a-InZnO (In:Zn = 1:5), O atom (bonded to 2 In and 2 Zn at 2.05 to 2.26 Å), non-defective cell, melt-quench realization 2 by HSE06 on r²SCAN geometries (remark: such values missed their lab check; a learned potential made the glass) -> ¹⁷O quadrupole coupling constant (C_Q) 3.12 MHz
isolated slab with 8 metal-atom layers built from bulk ferroelectric Pca21 Hf₀.₅Zr₀.₅O₂ in the (101) orientation, spontaneous polarization along c, Hf/Zr/Hf/Zr plane sequence, 4 H₂O/37 Å² adsorbed on each face, 1 H⁺/37 Å² shifted from the + face to the − face by r²SCAN+rVV10 (remark: not checked against measurements) -> average cation Bader charge in cation layer 1 (counted from the positive polar surface) 2.68 e, average cation Bader charge in cation layer 2 (counted from the positive polar surface) 2.66 e, average cation Bader charge in cation layer 3 (counted from the positive polar surface) 2.67 e, average cation Bader charge in cation layer 4 (counted from the positive polar surface) 2.67 e, average cation Bader charge in cation layer 5 (counted from the positive polar surface) 2.67 e, average cation Bader charge in cation layer 6 (counted from the positive polar surface) 2.67 e